beta-gallium oxide [C2/m, no. 12], Mg_Ga–In_Ga center, charge -1, on the Ga site with 6 O at 1.94 to 2.07 Å, atom: Mg with 6 O at 1.98 to 2.15 Å, part of the defect
functional: PBEsol ΔSCF on r2SCAN geometries
remark: such values missed their lab check, which had only other elements; the frozen core may make Mg's shifts 10 to 20% too large
Mg 2p core-level binding energy shift relative to substitutional Mg on the Ga site in charge state -1: 0.01 eV

gaseous hydroxytrimethylsilane (SiMe3(OH)), Si atom (bonded to O and 3 C), isolated molecule
functional: all-electron r2SCAN ΔSCF on r2SCAN+rVV10 geometries
shift in Si 2p3/2 core ionisation energy relative to silicon attached to 4 H in SiH4 gas: -0.75 eV

Ge-H oxidation of GeH(GeH3)(OH)-H (Ge cluster model) by H2O2(aq), 3 further explicit waters, etchant at 1 mol/L, multistep oxidation
functional: ωB97M-V/C-PCM//B3LYP-D4
remark: this method missed its lab check; ωB97M-V's barriers for Ge and SiGe are far above those from measured etch rates
Gibbs energy of activation at 25 °C taken as the largest increase from the reactants or any preceding minimum: 160.7 kJ/mol
log10 of the reaction rate per bond in 1/s from the Eyring equation at 25 °C with 1 M etchant: -15.4

amorphous In-Zn-O with In:Zn = 5:1, In atom (bonded to 5 O and 1 H; to 5 O without the defect; 2.36 Å from the defect) at interstitial H (charge -1; as H on metal; nearest metals Zn at 1.7 Å, In at 2.2 Å, In at 2.4 Å, Zn at 3.1 Å and In at 3.1 Å)
functional: r²SCAN
remark: such values missed their lab check, which had only other elements; a learned potential made the glass; usually not the lowest form at this charge; includes a lasting rearrangement of the glass; the sign means little, as η is near 1
¹¹⁵In nuclear quadrupole coupling constant (C_Q): 226 MHz
electric-field-gradient (EFG) asymmetry η: 0.91

tantalum(V) nitride (Ta3N5) [Cmcm, no. 63], Sc_Ta defect, on the 4c site with 6 N neighbours at a mean 2.08 Å
functional: HSE
remark: less sure for a partly filled d or f shell
triple donor level (+2/+3) above E_v: 0.77 eV
triple donor level (+2/+3) below E_c: 1.50 eV
transition level (-2/+2) above E_v: 0.95 eV
transition level (-2/+2) below E_c: 1.32 eV

reaction MoH2Cp2* + H* → MoH2(Cp)* + CpH* on Mo(111)
functional: harmonic transition-state theory on RPBE//rev-vdW-DF2
remark: an adsorbate's ring lies on the surface, and has nearly left its metal; the saddle is only one stage's, and another may be higher; the barrier may be far too high, as the path may not begin at the reactant's lowest pose; DFT didn't follow the whole path
log10 of the forward reaction rate per site in s⁻¹ at unit coverages and 200 °C: -6.0
log10 of the forward reaction rate per site in s⁻¹ at unit coverages and 300 °C: -2.7
log10 of the forward reaction rate per site in s⁻¹ at unit coverages and 400 °C: -0.3

fluorinated α-Al2O3(0001) with 10.2×10¹⁴ F/cm², ligand transfer F* + TiCl4 → Cl* + TiFCl3, which hands Cl to a top Al atom (originally bonded to 2 O and 2 F; already with 2 Cl in place of as many F), 1.37 nm² cell
functional: rev-vdW-DF2//r2SCAN+rVV10
remark: not checked against measurements; the ligand ends on another atom; the starting surface has a lower form
ΔE_r from isolated reactants to desorbed products: 0.00 eV

cubic zinc sulfide, Cr_Zn defect, net spin 3 μB at charge +1 and 4 μB at charge 0
functional: r²SCAN
remark: such barriers missed their lab check, and real ones can be far lower
non-radiative electron-capture barrier by Marcus theory, starting from charge state +1: 1.54 eV
Marcus barrier for hole capture in charge state 0: 0.10 eV

α-cristobalite SiO2(101) with 4.9 single silanols per nm², reaction O-WCl5* + NH3 → O-WCl4(NH2)* + HCl (co-reactant's ligand exchange; following O-H* + WCl6 → O-WCl5* + HCl; the grafted W is bonded to one O of the surface), 1.63 nm² cell
functional: HSE06-D3(BJ)//r2SCAN+rVV10
remark: not checked against measurements
reactant E_ad (negative for exothermic adsorption): -0.67 eV
ΔE from infinitely separated reactants to infinitely separated products: -0.13 eV
reaction energy ΔE from non-interacting reactants to adsorbed products, desorption not included: -0.40 eV
energy required to desorb the gaseous product: 0.26 eV

a-Si3N4 surface model with 4.3 NH2 sites and 4.3 NH sites per nm², etch step (*N)3Si(NH2) + HF(g) + HF(g) → (*N)3SiF + HF(g) + NH3(g) (HF replacing NH2, with a second HF as the proton's relay), at the Si that starts bonded to N at 1.72, N at 1.75, N at 1.77 and N at 1.77 Å, whose 1.72 Å bond breaks, 1.16 nm² cell
functional: RPBE//r2SCAN+rVV10
remark: r2SCAN+rVV10 missed its lab check on barriers; a higher saddle may lie on the way; its edge-sharing tetrahedra may be unusually reactive; one patch of a glass that a learned potential made; one site of one small amorphous model; the saddle covers only a later part of the step; the saddle covers only part of the step; the surface is metastable, as it has a lower form
reverse barrier from the adsorbed products: 1.57 eV

pseudomorphic Ge on Si(001), Si atom (bonded to 1 H at 1.65 Å, 2 Si at 2.33 Å and 2 Ge at 2.37 to 2.57 Å; bonded to the added H; 1.0 Å into the Si from the interface) at interstitial H (charge -1; 1.9 Å into the Si from the interface) in a stack
functional: PBEsol ΔSCF on HSE06 geometries
remark: atoms' shifts narrowly missed their lab check; one small model of the interface; the frozen core made Si's shifts 12% too large in test molecules
ΔBE (Si 2p, same atom, with defect minus without): -0.37 eV
ΔE_B^initial(Si 2p) vs. the same atom without the defect: -0.41 eV
contribution of final-state screening to the silicon 2p XPS shift compared with the same atom without the defect: 0.04 eV

2H-MoTe2 [P63/mmc], interstitial Fe
functional: HSE
remark: a lower state may be missing; less sure for a partly filled d or f shell; a charge may not be stable; this method missed its lab check
double donor level (+1/+2) above E_v: 0.15 eV
double donor level (+1/+2) below E_c: 1.06 eV
transition level (-2/0) above E_v: 0.96 eV
transition level (-2/0) below E_c: 0.25 eV

interstitial B near the interface of amorphous Al2O3 on amorphous InGaZn4O7, 1.2 Å into the amorphous InGaZn4O7 from interface 1, bonded to 3 O at charge +3, bonded to 3 O at charge +1, Fermi level at the VBM of amorphous InGaZn4O7, against α-rhombohedral B
functional: HSE
remark: one site in one model; includes a wider rearrangement of the stack; not converged with the cell's size; not checked against measurements
ΔE_f, charge state +1: -2.53 eV

the reaction Al(CH3CH(CH2)CH3)(EtCp)* → Al(EtCp)* + CH3CH(CH2)CH3* on Al/Ru-terminated RuAl(110)
functional: harmonic transition-state theory on RPBE//rev-vdW-DF2
log10 of the reverse reaction rate per site in s⁻¹ at unit coverages and 300 °C: 3.4

a free-standing (001) film of 3 cation layers cut from polar orthorhombic (Pca21) Hf0.5Zr0.5O2, polar axis c, Hf and Zr in alternate planes, 1×2 cell, with 1 × (O²⁻ added on the positive face and O²⁻ taken off on the negative face) per 53 Å² cell
functional: r2SCAN+rVV10
remark: not checked against measurements; it may have no barrier to the lower form; only metastable
mean M–(μ_2-O) bond distance on the face with negative bound charge: 2.00 angstrom
average net Bader charge of O with 2 cation neighbors at the P− surface: -1.23 e
mean M–(μ_3-O) bond distance on the face with negative bound charge: 2.17 angstrom
average net Bader charge of O with 3 cation neighbors at the P− surface: -1.33 e
mean M–(μ_4-O) bond distance on the face with negative bound charge: 2.19 angstrom
average net Bader charge of O with 4 cation neighbors at the P− surface: -1.36 e

clean Ir(111), band of the Ir-H stretch of IrH bonded to 9 Ir (one mode per cell) at the reacting site after the step Pt(MeCp)Me3 → C9H15Pt* + H* (Pt(MeCp)Me3 dissociates at a C-H bond of the ring's methyl), 1.0 nm² cell
functional: r2SCAN+rVV10
remark: such values missed their lab check in r2SCAN+rVV10; the product may have lower forms
ν̃_harm: 2177 cm-1
fundamental frequency in the Morse oscillator model: 2091 cm-1
harmonic band position after H → D exchange: 1543 cm-1

4H-silicon carbide [P6_3mc, no. 186], B_Si–Al_Si center, 4H polytype, charge -1, spin 1/2, on the hexagonal site of Si and the quasi-cubic site of Si, about Cs symmetry, nucleus: Si with 4 C at 1.85 to 1.90 Å, 1.86 Å from the atom with the most spin, mean of 2 alike
functional: r2SCAN on HSE06 geometries
remark: the isotropic part lacks core polarization
Fermi-contact hyperfine coupling a for silicon-29: 27.6 MHz
anisotropic ²⁹Si hyperfine constant b (A∥ = a + 2b): 0.55 MHz

hydroxylated hexagonal La2O3(0001) with a surface OH concentration of 10.0 × 10¹⁴ cm⁻², reaction O-H* + O-La(C5H5)2* → (O)2La(C5H5)* + CpH (later ligand exchange; following O-H* + LaCp3 → O-La(C5H5)2* + CpH; the grafted La is bonded to one O and two OH of the surface), 1.20 nm² cell
functional: r2SCAN+rVV10
d(H–C) at the TS (bond formed): 1.20 angstrom
d(La–O) at the TS (bond formed): 2.45 angstrom
R(O-H) in the transition-state geometry, bond broken: 1.56 angstrom
length of the shortest of 5 scissile La–C bonds in the TS geometry: 3.24 angstrom
TS bond length r(La–C), longest of 5 bonds broken in the reaction: 3.44 angstrom
lower limit of the transition-state imaginary frequency: 222 cm-1

neutral Si–O bond hydrolysis in Si(OSiH3)2(OH)–OH (SiO2 cluster model) in water, 3 further explicit waters, in pure water, an alternative to the lowest path found, associative path
functional: ωB97M-V/SMD//B3LYP-D4
remark: this method missed its lab check
Gibbs energy of activation at 25 °C taken as the largest increase from the reactants or any preceding minimum: 89.9 kJ/mol

amorphous GeSe2, reaction Ge-Se + NH3 → Ge-NH2 + H-Se of one molecule with one Ge-Se bond, at one 2.4 Å bond picked for a low product, with the attacked Ge bonded to 4 Se, and the leaving Se to 1 Se and 1 Ge at an angle of 108° to the bond, at the transition state
functional: r2SCAN+rVV10
remark: a learned potential made the glass; the highest of 2 saddles; a higher saddle may lie on the way
q_Bader(attacked Ge): 1.16 e
net Bader charge on the departing Se: -0.32 e
AIM charge on the nitrogen atom from the reactant molecule: -1.30 e
net Bader charge on the transferring H: 0.47 e

clean Pt(111), N atom (bonded to 2 C, and to Pt of the surface) of intact adsorbed pyridine, coverage 0.94 per nm²
functional: PBEsol ΔSCF on r2SCAN+rVV10 geometries
remark: its lab check passed, but had no case like this
N 1s core-level binding energy (CLBE, Fermi-level reference, aligned to one measured peak): 398.03 eV

In-Ga-Zn oxide (amorphous, 1:4:1 metal atomic ratio), 102 O atoms, defect-free, quenched sample 4
functional: r²SCAN
remark: such values missed their lab check; a learned potential made the glass
mean abs(C_Q) of O-17 over all sites: 4.44 MHz
mean absolute ¹⁷O quadrupolar coupling constant C_Q over the 75 sites coordinated by 3 metal atoms: 5.02 MHz
mean absolute ¹⁷O quadrupolar coupling constant C_Q over the 26 sites coordinated by 4 metal atoms: 2.82 MHz

aqueous-phase HF attack cleaving the B–O linkage of a B(OH)2-OSi(OH)3 cluster representing borosilicate glass, 4 further explicit waters, etchant at 1 mol/L, an alternative to the lowest path found, associative path
functional: LC-ωPBE-D3(BJ)/SMD//B3LYP-D4
remark: this method missed its lab check
Gibbs energy of activation at 25 °C taken as the largest increase from the reactants or any preceding minimum: 53.4 kJ/mol

rhombohedral perovskite lanthanum aluminate, Rh_La defect
functional: DD-RSH-CAM
remark: less sure for a partly filled d or f shell; r2SCAN misplaces the host's 4f levels; a charge may not be stable; the host's gap may be too wide
triple acceptor level (-3/-2) above E_v: 6.19 eV
triple acceptor level (-3/-2) below E_c: 0.23 eV

O vacancy near the interface of amorphous HfO2 on monolayer MoS2, 4.3 Å into the amorphous HfO2 from interface 2, at a site bonded to 4 Hf
functional: r2SCAN+rVV10
remark: one site in one model; shallow levels aren't counted; includes a wider rearrangement of the stack; a lower structure may be missing
stable charge state q for all Fermi levels in the gap of the MoS2 monolayer: 2 e

hydrogenated amorphous silicon carbide (SiC:H) with 42% H (modelled as Si40C44H60), reaction Si-C + HBr → Si-Br + H-C of one molecule with one Si-C bond, at one 1.9 Å bond picked for a low transition state, with the attacked Si bonded to 4 C, and the leaving C to 4 Si at angles of 84°, 104° and 136° to the bond
functional: rev-vdW-DF2 on r2SCAN+rVV10 geometries
remark: barely checked against measurements; the glass is a bond-switching model; probably about 0.2 eV too low, to judge by coupled cluster on molecules; the highest of 2 saddles
E(TS) − E(free molecule) − E(empty glass): 0.48 eV

niobium trialuminide (NbAl3) [I4/mmm, no. 139], Sb diffusion by exchange with a vacancy, on Al's site, paired with a vacancy of Al
functional: optB86b-vdW on r2SCAN geometries
remark: not checked against measurements; activation energies built on it missed their lab check
activation energy for migration within the (001) plane: 1.01 eV
upper bound on the 3D migration barrier: 1.90 eV
highest saddle-point energy for solute jumps, relative to the most stable solute–vacancy pair: 1.01 eV

interstitial-type H defect near the interface of an orthorhombic Hf0.5Zr0.5O2(100) layer on non-crystalline Al2O3, 3.5 Å into the amorphous Al2O3 from interface 1, bonded to 1 O at charge +1, bonded to 2 Al at charge -1, Fermi level at the VBM of orthorhombic Hf0.5Zr0.5O2, against H2 molecules
functional: HSE
remark: one site in one model; its depth differs with its charge; not checked against measurements
ΔE_f, charge state +1: -3.25 eV

ditungsten carbide (W2C) [P-31m, no. 162], solute Ga atoms, rich limits set by the pure elements or spontaneous vacancies, ignoring other compounds
functional: r²SCAN
remark: this method missed its lab check
activation energy for W-vacancy-mediated diffusion at equilibrium under W-rich conditions, referenced to the most stable site: 3.86 eV
equilibrium activation energy for diffusion by the W vacancy mechanism, relative to its most stable site (C-rich limit): 3.82 eV

amorphous HfO2/amorphous InGa3Zn2O8 heterostructure, Hf atom (bonded to 8 O at 1.99 to 2.40 Å; 3.2 Å from the defect's centre; 2.9 Å into the amorphous HfO2 from the interface) at an O vacancy with added N (charge +4; spin moment 1 μB; 0.3 Å into the amorphous HfO2 from the interface) in a stack
functional: PBEsol ΔSCF on HSE06 geometries
remark: atoms' shifts narrowly missed their lab check; one small model of the interface; includes a wider rearrangement of the stack; atoms move off their sites; the frozen core made Hf's shifts 21% too large in test molecules
ΔE_B^initial(Hf 4f) vs. the same atom without the defect: 0.35 eV
contribution of final-state screening to the hafnium 4f XPS shift compared with the same atom without the defect: -0.06 eV

amorphous In-Ga-O with In:Ga = 1:2, Ga atom (neighbours O at 1.85, 1.85 and 1.89 Å; H at 1.55 Å; nearest metal Ga at 3.00 Å; 1.55 Å from the defect) at interstitial H (charge -1; as H on metal; nearest metals Ga at 1.5 Å, In at 2.7 Å, Ga at 2.8 Å, Ga at 3.5 Å and Ga at 3.6 Å)
functional: LAK ΔSCF on r2SCAN geometries
remark: not checked against measurements; a learned potential made the glass; usually not the lowest form at this charge; includes a lasting rearrangement of the glass; without the cell's charged background, about 0.2 eV higher per unit of positive charge
ΔE_B(Ga 2p) with respect to the pristine-film Ga average: -0.45 eV

reaction of adsorbed Ru(hfac) with adsorbed H giving adsorbed Ru and adsorbed Hhfac on Ru(0001), Hhfac: hexafluoroacetylacetone (enol), hfac: hexafluoroacetylacetonate
functional: r2SCAN+rVV10//rev-vdW-DF2
remark: the same calculation in rev-vdW-DF2 missed its lab check; the barrier may be far too high, as the path may not begin at the reactant's lowest pose; an earlier saddle may be higher
activation barrier from reactants adsorbed at infinite separation: 1.63 eV